Simulation summary

4H-silicon carbide, Be_Si, 4H polytype, charge -1, spin 1/2, on the hexagonal site of Si, about Cs symmetry, nucleus: C with 3 Si at 1.85 to 1.86 Å, with the most spin
functional: DFT-HSE06
¹³C hyperfine tensor eigenvalue with the smallest absolute value: 21.6 MHz
principal ¹³C hyperfine coupling constant of intermediate magnitude: 21.7 MHz
A(¹³C) principal value (largest in magnitude): 179 MHz
core-polarization contribution to the ¹³C isotropic hyperfine coupling constant: -60.3 MHz

diamond (carbon), Zn_C, charge -1, spin 1/2, about C3v symmetry, nucleus: C with 3 C at 1.49 to 1.51 Å and 1 Zn at 1.78 Å, 2.93 Å from the atom with the most spin, mean of 3 alike
functional: DFT-HSE06
¹³C hyperfine tensor eigenvalue with the smallest absolute value: 0.13 MHz
principal ¹³C hyperfine coupling constant of intermediate magnitude: -0.40 MHz
A(¹³C) principal value (largest in magnitude): 18.6 MHz
core-polarization contribution to the ¹³C isotropic hyperfine coupling constant: -6.73 MHz